Calculated properties

r²SCAN+rVV10 gives ZnSb2 (I4122, no. 98) a bulk modulus of 42 GPa.
r²SCAN predicts that Mg3N2 (P-3m1, no. 164) has a bulk modulus of 119 GPa.
r²SCAN predicts that Ru8LiN (P3m1, no. 156) has a bulk modulus of 234 GPa.
r²SCAN+U gives VTaO4 (Pmm2, no. 25) a bulk modulus of 226 GPa.
r²SCAN+U gives Cu2La2O5 (Pbam, no. 55) a bulk modulus of 113 GPa.
r²SCAN gives PtNiS2 (Pmmm, no. 47) a bulk modulus of 131 GPa.
r²SCAN+rVV10 predicts that Ra2AuAs (Fm-3m) has a bulk modulus of 38 GPa.
r²SCAN predicts that MgWSiO6 (P312) has a bulk modulus of 261 GPa.